Simulation summary

Cu, diffusion of copper-site cobalt via copper vacancies, path: the lowest for long-range travel
functional: GGA-PBEsol
remark: a rival form or path lies close; this method missed its lab check
lowest principal value of the elastic dipole difference, saddle point minus orientation-averaged ground state (positive = expansive): -0.4 eV
intermediate principal component of the activation elastic dipole, saddle point minus orientation-averaged ground state (positive if it expands the crystal): 0.2 eV
max. principal value of the migration dipole tensor, transition state minus orientational average of the ground state (> 0 for expansion): 6.9 eV

a-InGaZnO4 (low density, 4.75 g/cc), Ga atom (bonded to 4 O at 1.82 to 1.88 Å) (the highest in coupling of 3 such), melt-quench model no. 2, without defects
functional: r²SCAN
remark: such values missed their lab check; a learned potential made the glass
NQCC C_Q for Ga-71: 13.3 MHz
EFG tensor asymmetry: 0.66

Si(GeH3)3-H + HF2⁻ (aqueous Si-H cleavage, SiGe cluster model), associative attack at 1 molar etchant, with 3 more water molecules included explicitly
functional: LC-ωPBE-D3(BJ)/SMD//B3LYP-D4
remark: this method missed its lab check
complexation free energy at 25 °C (reactant complex minus separated reactants): 28.1 kJ mol⁻¹
Gibbs activation energy ΔG‡ of TS1 measured from the separate reactants (2 H transfers with formation of the Si-F bond, 25 °C): 77.4 kJ mol⁻¹
G(adduct intermediate) − G(separated reactants) at 25 °C: 72.7 kJ mol⁻¹
ΔG_TS2 (Si-H breaking + H transfer, T = 25 °C, relative to the free reactants): 97.1 kJ mol⁻¹
G_rel of the product complex (25 °C, reference: infinitely separated reactants): -21.8 kJ mol⁻¹

low-density amorphous form of SiO2, reaction Si-O + HF → Si-F + H-O of one molecule with one Si-O bond, for one 1.63 Å Si–O bond selected for low product energy, attacked Si coordinated by 4 O, leaving O by 2 Si, Si–O–Si angle 160°
functional: r2SCAN on r2SCAN+rVV10 geometries
remark: the same calculation in r2SCAN+rVV10 missed its lab check on reaction energies; the glass is a bond-switching model
reaction energy ΔE referenced to the isolated molecule and the bare glass, negative if favorable: -0.82 eV